First-principles data

CHC(ads) on tetragonal WSi2(112), Si termination, surface cell area 1.24 nm² / RPBE//rev-vdW-DF2 (remark: not checked against measurements; the surface itself rearranges; a forced packing, past saturation) / E_form per adsorbate (mean, 13.7 nm⁻², reference states CH4(g), H2(g)): 4.59 eV / E_form per adsorbate (mean, 14.5 nm⁻², reference states CH4(g), H2(g)): 4.82 eV
monoclinic HfO2 (P21/c), interstitial Rh, net spin 0 μB at charge +3 and 1 μB at charge +2 / DD-r2SCAN + one-dimensional multiphonon theory with HSE06 coupling (remark: a lower electronic state was found; the host also self-traps holes; the repulsion is overstated; depends on where the coupling is taken; such values missed their lab check badly, and real capture can be far faster) / hole-capture cross section of the +2 charge state at 300 K, direct multiphonon process: 6.4e-22 cm²
a vacancy of N beside a vacancy of N in free-standing monolayer h-BN / rev-vdW-DF2 (remark: such values missed their lab check) / ε(2+/+) − E_v: -1.75 eV / (+2/+1) charge transition level relative to the vacuum level: -7.72 eV / ε(+/0) − E_v: 0.05 eV / (+1/0) charge transition level relative to the vacuum level: -5.92 eV / ε(0/-) − E_v: 3.61 eV / (0/-1) charge transition level relative to the vacuum level: -2.36 eV
InGaZnO4 (P2/m), aluminum dopant on a zinc site neighboring an oxygen interstitial, Ga and Zn ordered in rows, charge 0, spin 1/2, about C1 symmetry, nucleus: O with 1 Al at 1.82 Å, 1 Ga at 1.82 Å, 1 O at 2.05 Å and 1 Zn at 2.24 Å, part of the defect, 2.05 Å from the atom with the most spin / PBEsol on HSE06 geometries (remark: this charge is never the stable one) / ¹⁷O Fermi contact term: -61.8 MHz / ¹⁷O anisotropic hfi parameter (A∥ − a)/2: -65.5 MHz / Voronoi atomic spin population ρ: 0.410 electrons